DFT results

Calculations on iPrOH adsorbed on amorphous Si2N2O with 1.7 NH2, 3.4 OH and 3.4 NH per nm² (coverage 0.85 per nm², intact) with r2SCAN+rVV10 (remark: one small patch, and a learned potential made the glass; the surface is metastable, as it has a lower form) yield a shortest hydrogen bond (O-H···O, from the surface's H to the acceptor) of 1.69 Å, a largest change in O-H bond length on adsorption of 0.019 Å and a largest change in C-O bond length on adsorption of 0.013 Å. Calculations on an unsupported (-111) nanosheet comprising 6 cationic layers of m-ZrO2 (P21/c) (surface cell: 2 × 1, adsorbates: none) with r2SCAN+rVV10 (remark: not checked against measurements) yield a surface energy (mean of both faces) of 1.36 J/m2, an energy relative to the bulk monoclinic (P21/c) phase of 314.6 meV per cation and a magnitude of the difference between its faces' vacuum levels of 0.00 eV. With LC-ωPBE, we obtain for a Si dangling bond (backed by three N) near the interface of Si3N4 on the polar faces of Al0.25Ga0.75N (5.1 Å into the amorphous Si3N4 from interface 2, the N face, (000-1), of Al0.25Ga0.75N against Si3N4, total charge 0, reaction: Si• + HF → Si-F + H) (remark: one path at one site in one model; the start was held apart, and is no minimum; the path dips below its start; not checked against measurements) a reaction energy (final less initial state) of -0.44 eV. Calculations on an oxygen–yttrium divacancy in C-type Y2O3 (ground-state configuration in each charge state) with HSE06 (remark: its two charges lie on unlike sites or axes; not checked against measurements) yield a transition level above valence band (-1/-2) of 4.37 eV, a pressure coefficient of the transition level's height above the valence band (-1/-2) of 17 meV/GPa and a pressure coefficient of the transition level's depth below the conduction band (-1/-2) of 12 meV/GPa. With BEEF-vdW on rescaled rev-vdW-DF2 geometries, we obtain for ferromagnetic Co(0001) with one Co atom at a depth of 4.0 Å replaced by Ga (remark: the same calculation in rev-vdW-DF2 missed its lab check on pure metals) a substitution energy (Ga taken from gaseous GaH3 minus 3/2 H2, Co returned to ferromagnetic solid Co) of -1.62 eV. With a mean-field microkinetic model on rev-vdW-DF2 (worse than guessing on published processes), we obtain for Mo thermal ALD process Mo(C6H6)(CO)3/CH3CH2I/H2 on Mo(110) (doses: 10 Pa for 2 s then 100 Pa for 10 s then 100 Pa for 10 s, with 5 s purges) (remark: this model missed its lab check; the model has no sink for the precursor's carbon, so any that stays limits growth; no growth of Mo, with solid MoC favoured; that may be false, as this functional puts deposition too far uphill; the precursor alone deposits more if its residues can form a compound; not yet steady) a net Mo growth per cycle (400 °C) of 0.080 atoms/nm². With RPBE//rev-vdW-DF2, we obtain for the dissociation step *CH2OH → *CH2 + *OH on the (110) facet of NiAl terminated by both Al and Ni an activation barrier from the adsorbed reactant of 0.53 eV. With LC-ωPBE-D3(BJ)/SMD//B3LYP-D4, we obtain for the combined attack of H3PO4 and H3O⁺ on a Si(OSiH3)2(OH)-OSiH3 cluster representing SiO2 with Si–O bond rupture in aqueous medium (1 M pre-complexed etchant, +3 explicit H2O, associative route) (remark: this method missed its lab check) a Gibbs energy of the product complex relative to the separated reactants (25 °C) of 27.5 kJ/mol. With r²SCAN, we obtain for a Ga atom (bonded to 4 O; 3.27 Å from the defect) at an O vacancy holding two H (charge +2; as one H on metal and a hydroxyl; the missing O was bonded to 2 Ga and 2 Zn; nearest metals Ga at 1.8 Å, Zn at 2.2 Å, Ga at 2.3 Å, Zn at 2.5 Å and Ga at 3.2 Å) in Ga-Zn-O in the amorphous phase (Ga:Zn at. ratio 5:1) (remark: such values missed their lab check; a learned potential made the glass) a quadrupole coupling C_Q of ⁷¹Ga of 14.9 MHz and a field-gradient asymmetry η of 0.55. With B2GP-PLYP-D3(BJ)//ωB97X-D3(BJ), we obtain for the gas-phase dissociative electron attachment e⁻ + GeH(OMe)3 → GeH(OMe)2⁻ + OCH3 (remark: not checked against measurements) a thermochemical threshold energy at 0 K of 1.89 eV. Calculations on gaseous Ta(O)H(OiPr)2⁻ (doublet, anion of: hydridodiisopropoxooxotantalum) with ωB97X-D3(BJ) (remark: the ion is at best metastable) yield a Hirshfeld charge on the Ta atom of 0.43 e, a Hirshfeld charge on the lone O on the central Ta of -0.52 e, a Hirshfeld charge on the lone H on the central Ta of -0.22 e, a least positive Hirshfeld charge on one isopropoxo ligand of -0.36 e, a most positive Hirshfeld charge on one isopropoxo ligand of -0.34 e and a Hirshfeld spin population on the Ta atom of 0.81. Calculations on a Pd dopant on an Al site in sapphire (Al2O3) (net spin moment: 1 μB for charge 0, 2 μB for charge -1) with HSE06 (remark: such values missed their lab check) yield an emission width at 0 K (electron capture at charge 0) of 0.79 eV. Calculations on a Ga atom (bonded to 5 O at 1.87 to 2.09 Å) in amorphous Ga-Zn oxide (Ga:Zn = 1:1) (defect-free, quenched sample 2) with LAK on r2SCAN geometries (remark: such values missed their lab check; a learned potential made the glass) yield a quadrupole coupling C_Q of ⁷¹Ga of -24.3 MHz. Calculations on the O-loss channel forming RhH⁻ in DEA to gaseous Rh(O)H with r2SCAN-D4//ωB97X-D3(BJ) (remark: not checked against measurements) yield a thermochemical threshold energy at 0 K of 3.25 eV. Calculations on an O atom (bonded to 2 In and 1 Ga at 1.85 to 2.16 Å) in reduced-density amorphous InGaZnO4 (ρ = 4.75 g cm⁻³) (defect-free, melt-quenched sample 7) with r²SCAN (remark: such values missed their lab check; a learned potential made the glass) yield a quadrupole coupling C_Q of ¹⁷O of 5.29 MHz and a field-gradient asymmetry η of 0.32. With r2SCAN+rVV10, we obtain for one N2 molecule in amorphous organosilicate dielectric (SiCOH) averaging 0.67 methyl groups per silicon atom (simulated as Si27C18O45H54) (energetically preferred site in one glass model, centered 3.1 Å from the nearest atom of the unperturbed network, closest approach N–H at 2.91 Å, guest at rest) (remark: the glass is a bond-switching model) a harmonic wavenumber of the guest with the glass held still (highest mode) of 2490 cm-1, a harmonic wavenumber of the guest with the glass held still (2nd highest mode) of 60 cm-1, a harmonic wavenumber of the guest with the glass held still (3rd highest mode) of 40 cm-1, a harmonic wavenumber of the guest with the glass held still (4th highest mode) of 40 cm-1 and a harmonic wavenumber of the guest with the glass held still (5th highest mode) of 30 cm-1. With rev-vdW-DF2, we obtain for RhCp(CO)2 adsorbed on Rh(111) precovered with 5.1 O per nm² (in-plane cell area 1.57 nm²) a net Bader charge on the adsorbate of 0.16 e, a work function change on adsorption of -0.87 eV and a highest harmonic wavenumber of the adsorbate of 3162 cm-1. With harmonic transition-state theory on RPBE//rev-vdW-DF2, we obtain for the reaction SiHOC(CH3)(CHC(CH3)(O))* → acac* + SiH* on Ni/Si-terminated NiSi(111) (acac: acetylacetonate) a log10 of the forward rate constant in s⁻¹ (200 °C) of 7.7, a log10 of the forward rate constant in s⁻¹ (300 °C) of 8.6, a log10 of the forward rate constant in s⁻¹ (400 °C) of 9.2 and a log10 of the backward rate constant in s⁻¹ (300 °C, per site at unit coverages) of 2.6. With PBEsol on r2SCAN+rVV10 geometries, we obtain for rutile-type TiO2 with 1 Ce substituted for Ti per 8 formula units (stress-free, space group Cm, the ideal rutile cell's axes a ≤ b) (remark: not checked against measurements; its symmetry isn't settled) a mean Born effective charge of Ti along a of 5.69 e, a mean Born effective charge of Ti along b of 5.69 e, a mean Born effective charge of Ti along c of 7.22 e, a mean Born effective charge of Ce along a of 5.67 e, a mean Born effective charge of Ce along b of 5.67 e and a mean Born effective charge of Ce along c of 6.68 e. With r2SCAN+rVV10, we obtain for tetrakis(tert-butoxo)hafnium adsorbed on a full inhibitor layer of aniline (bound by aniline + OH* → C6H6N* + H2O; 4.2 per nm²) on amorphous HfO2 with 6.7×10¹⁴ OH/cm² (A = 1.19 nm² per cell) (remark: not checked against measurements; crowded by its periodic images; one patch of a glass that a learned potential made) a molecular adsorption energy (negative if bound) of -1.03 eV. With transition-state theory on optB88-vdW//r2SCAN+rVV10, we obtain for the reaction NH2* + BuSH → SBu* + NH3 (BuSH = butanethiol) on amorphous Si3N4 with surface densities of 4.3 NH2 and 4.3 NH per nm² (1.16 nm² supercell, gas pressure 10 Pa) (remark: r2SCAN+rVV10 missed its lab check on sticking probabilities; its edge-sharing tetrahedra may be unusually reactive; one patch of a glass that a learned potential made; the slab has a lower form) a Arrhenius activation energy of the reaction from the adsorbed state (250 °C) of 1.07 eV, a log10 of the rate constant of the reaction from the adsorbed state in s⁻¹ (250 °C) of 1.2, a log10 of the reverse rate constant in s⁻¹ (250 °C) of 1.2 and a log10 of the reaction probability per collision (250 °C) of -8.7. Calculations on the reaction F(g) → F(surface) on monolayer MoS2, after adsorbing 1.4 F per nm² (1.40 nm² cell) with r2SCAN+rVV10 (remark: not checked against measurements) yield a mean reaction energy (from zero up to this coverage) of -1.80 eV. With HSE06-D3(BJ)//r2SCAN+rVV10, we obtain for the reaction O-H* + SiMe3(NEt2) → O-SiMe2(NEt2)* + CH4 (first ligand exchange) on a-SiO2 surface, OH coverage 4.1 nm⁻² (A = 1.45 nm² per surface cell) (remark: not checked against measurements; one patch of a glass that a learned potential made) an adsorption energy before reaction (negative if bound) of -1.12 eV, a reaction energy (from the separated reactants to the separated products) of -1.76 eV, a reaction energy (from the separated reactants to the separated products, at the best site found) of -2.13 eV, a reaction energy (from the separated reactants to the adsorbed products, before desorption) of -1.96 eV and a desorption energy of the gaseous product of 0.20 eV. Calculations on Cu diffusing by the vacancy mechanism in WSi2 (I4/mmm) (at a Si lattice site with a paired Si vacancy, rich limits bounded by the pure elements or by spontaneously forming vacancies, no competing compounds included) with r²SCAN (remark: this method missed its lab check; may not be converged with the cell's size; diffusion in real samples may be far faster) yield an activation energy of diffusion with equilibrium vacancies (W-rich) of 2.77 eV and an activation energy of diffusion with equilibrium vacancies (Si-rich) of 3.24 eV. Calculations on the gas-phase reaction Ge2H6 → GeH(GeH3) + H2 with CCSD(T)//PBE0-D3(BJ) (remark: not checked against measurements) yield a reaction enthalpy at 298 K of 157.0 kJ/mol. With transition-state theory with Eckart tunneling on PW6B95-D3(BJ)//ωB97X-D3(BJ), we obtain for the bimolecular gas-phase exchange Nb(CH3)3Cl2 + Si2H6 → NbH(CH3)2Cl2 + CH3SiH2SiH3 (remark: not checked against measurements) a log10 of the rate constant in cm³ molecule⁻¹ s⁻¹ (100 °C, high-pressure limit) of -30.0, a log10 of the rate constant in cm³ molecule⁻¹ s⁻¹ (200 °C, high-pressure limit) of -26.9, a log10 of the rate constant in cm³ molecule⁻¹ s⁻¹ (300 °C, high-pressure limit) of -24.9 and a log10 of the rate constant in cm³ molecule⁻¹ s⁻¹ (400 °C, high-pressure limit) of -23.5. Calculations on the gas-phase dissociative electron attachment e⁻ + n-Si4H10 → SiH3SiH2SiH2SiH2⁻ + H (parent molecule: tetrasilane) with B2GP-PLYP-D3(BJ)//ωB97X-D3(BJ) (remark: not checked against measurements) yield a thermochemical threshold energy at 0 K of 1.72 eV. With ωB97M-V/SMD//B3LYP-D4, we obtain for the aqueous cleavage of the Si-Ge bond of SiH2(OH)-Ge(GeH3)3 (a cluster model of SiGe) by F⁻ (3 further explicit waters, etchant at 1 mol/L, associative path) (remark: this method missed its lab check; ωB97M-V's barriers for Ge and SiGe are far above those from measured etch rates) a Gibbs energy barrier at 25 °C (largest rise from the reactants or any minimum reached first) of 47.7 kJ/mol, a log10 of the Eyring rate per bond in s⁻¹ (25 °C, 1 mol/L of etchant) of 4.4 and a log10 of the second-order Eyring rate constant per bond in L mol⁻¹ s⁻¹ (25 °C, dilute limit) of 4.4. Calculations on gaseous PdI2⁺ (doublet, rearranged, cation of: palladium diiodide) with ωB97X-D3(BJ) yield a Hirshfeld charge on the Pd atom of 0.55 e, a Hirshfeld charge on each I atom of 0.23 e, a Hirshfeld spin population on the Pd atom of 0.67 and a Hirshfeld spin population on each I atom of 0.17. With LDA, we obtain for rutile TiO2 with 2 Al for Ti and 1 O vacancy in 8 formula units (lowest arrangement found, (101) film clamped to the lattice of RuO2, space group P1, the ideal rutile cell's axes, single domain at 0 K and fixed strain) (remark: the same calculation in r2SCAN+rVV10 missed its lab check; undoped rutile TiO2 comes out much too soft) a lowest principal static permittivity of 27.7, a middle principal static permittivity of 37.2 and a highest principal static permittivity of 66.6. With PBE0-D3(BJ)//ωB97X-D3(BJ), we obtain for the Si(NCO)⁺ + Cl + 2e⁻ channel in electron ionization of gaseous SiCl(NCO) (remark: not checked against measurements) a thermochemical threshold energy at 0 K of 11.44 eV. With HSE06, we obtain for V_O near the a-Al2O3/a-In3GaZn2O8 interface (d_int = 2.2 Å (in a-Al2O3, from interface #1)) (remark: one site in one model; shallow levels aren't counted; a nearby site is lower; a lower state of another sort isn't counted; a lower structure may be missing) a stable charge across the gap of amorphous In3GaZn2O8 of 2 e.